DFT results

crystal; case; functional; remark; result
bare GaAs (110) substrate; "N atom (bonded to 2 C and Sn; one of 2 alike) of intact adsorbed Sn(NMe2)4, coverage 0.74 × 10¹⁴ cm⁻²"; r2SCAN+rVV10; partly dissociated, with a bond stretched by over 18%; "shortest N–C bond 1.43 angstrom; longest N–C bond 1.45 angstrom; length of the N–Sn bond 2.07 angstrom; z coordinate relative to the highest non-hydrogen atom of the slab without adsorbate 2.4 angstrom"
clean (010)-oriented NiSi surface (Pnma convention, b shorter than a and c); "N atom (in C8H24N4Ta; bonded to 2 C and Ta; one of 2 alike) of reacted Ta(NMe2)5 (split into C8H24N4Ta (on Ni and Si) and C2H6N (on Ni and Si)), coverage 0.44 × 10¹⁴ cm⁻²"; r2SCAN+rVV10; "the thin slab distorts; the surface is metastable, as it has a lower form; other products may be lower"; "shortest N–C bond 1.45 angstrom; longest N–C bond 1.46 angstrom; length of the N–Ta bond 2.05 angstrom; z coordinate relative to the highest non-hydrogen atom of the slab without adsorbate 4.4 angstrom"
bare C54-TiSi2(001); N atom (bonded to 2 C and W) of intact adsorbed W(NtBu)2(NMe2)2, coverage 0.64 per nm²; r2SCAN+rVV10; "the thin slab distorts; the surface is metastable, as it has a lower form; partly dissociated, with a bond stretched by over 18%; a bond of the surface opens"; "shortest N–C bond 1.43 angstrom; longest N–C bond 1.45 angstrom; length of the N–W bond 2.07 angstrom; z coordinate relative to the highest non-hydrogen atom of the slab without adsorbate 3.1 angstrom"
TiN(111) with a complete NH monolayer at the would-be N positions; "N atom (in C6H18N3Zr; bonded to 2 C and Zr; accepting an H bond from N; one of 3 alike) of the adsorbed product of the step N-H* + Zr(NMe2)4 → N-Zr(NMe2)3* + HNMe2, coverage 1.08 × 10¹⁴ cm⁻²"; r2SCAN+rVV10; "an idealized termination; the product may have lower forms"; "shortest N–C bond 1.44 angstrom; longest N–C bond 1.45 angstrom; length of the N–Zr bond 2.13 angstrom; d(H···A) of the H-bond accepted from N 2.04 angstrom; z coordinate relative to the highest non-hydrogen atom of the slab without adsorbate 2.7 angstrom"
hydroxylated monoclinic ZrO2(-111), with 4.5 bridging OH per nm²; "N atom (bonded to 2 C and Zr, and to Zr of the surface; one of 2 alike) of intact adsorbed Zr(NEtMe)4, coverage 0.75 per nm²"; r2SCAN+rVV10; a bond of the surface opens; "shortest N–C bond 1.48 angstrom; longest N–C bond 1.50 angstrom; length of the N–Zr bond 2.44 angstrom; length of the N-Zr bond to the substrate 2.44 angstrom; z coordinate relative to the highest non-hydrogen atom of the slab without adsorbate 1.3 angstrom"
O(2×1)/Mo(110) with threefold-hollow adsorption at θ_O = 0.5; "N atom (in C3H8N; bonded to 2 C, and to 2 Mo of the surface) of reacted Zr(NEtMe)4 (split into C9H24N3Zr (on Mo and O) and C3H8N (on Mo)), coverage 0.55 × 10¹⁴ cm⁻²"; r2SCAN+rVV10; other products may be lower; "shortest N–C bond 1.46 angstrom; longest N–C bond 1.48 angstrom; shortest N–Mo bond length to the surface 2.12 angstrom; length of the longest bond from nitrogen to surface molybdenum 2.24 angstrom; z coordinate relative to the highest non-hydrogen atom of the slab without adsorbate 0.7 angstrom"
bare (111) slab of bixbyite-phase In2O3; N atom (bonded to 2 C, and to In of the surface) of intact adsorbed pyridine, coverage 0.56 × 10¹⁴ cm⁻²; r2SCAN+rVV10; -; "shortest N–C bond 1.34 angstrom; longest N–C bond 1.35 angstrom; length of the N-In bond to the substrate 2.41 angstrom; z coordinate relative to the highest non-hydrogen atom of the slab without adsorbate 1.0 angstrom"
(-111)-oriented monoclinic HfO2 with a hydroxylated surface holding 2.3 terminal OH, 2.3 bridged OH and 2.3 H2O per square nanometre; "N atom (in C4H12NSi; bonded to 2 C and Si, and to Hf of the surface) of the adsorbed product of the step O-H* + SiH2(NEt2)2 → O-SiH2(NEt2)* + HNEt2, coverage 0.76 × 10¹⁴ cm⁻²"; r2SCAN+rVV10; the product may have lower forms; "shortest N–C bond 1.48 angstrom; longest N–C bond 1.50 angstrom; length of the N–Si bond 1.78 angstrom; length of the N-Hf bond to the substrate 2.78 angstrom; z coordinate relative to the highest non-hydrogen atom of the slab without adsorbate 0.8 angstrom"
pristine W(110); "N atom (in C4H12N2Ti; bonded to 2 C and Ti) of the adsorbed product of the step Ti(NMe2)3* → Ti(NMe2)2* + NMe2* (earlier: Ti(NMe2)4 dissociates at its bond to NMe2), coverage 0.88 × 10¹⁴ cm⁻²"; r2SCAN+rVV10; the product may have lower forms; "shortest N–C bond 1.44 angstrom; longest N–C bond 1.45 angstrom; length of the N–Ti bond 1.94 angstrom; z coordinate relative to the highest non-hydrogen atom of the slab without adsorbate 3.9 angstrom"
low-cristobalite SiO2 (101) facet terminated by single silanols at 4.9/nm²; "N atom (in C6H18MoN3; bonded to 2 C and Mo; accepting an H bond from O; one of 3 alike) of the adsorbed product of the step O-H* + Mo(NMe2)4 → O-Mo(NMe2)3* + HNMe2, coverage 0.61 × 10¹⁴ cm⁻²"; r2SCAN+rVV10; the product may have lower forms; "shortest N–C bond 1.46 angstrom; longest N–C bond 1.47 angstrom; length of the N–Mo bond 1.96 angstrom; d(H···A) of the H-bond accepted from O 1.76 angstrom; z coordinate relative to the highest non-hydrogen atom of the slab without adsorbate 2.1 angstrom"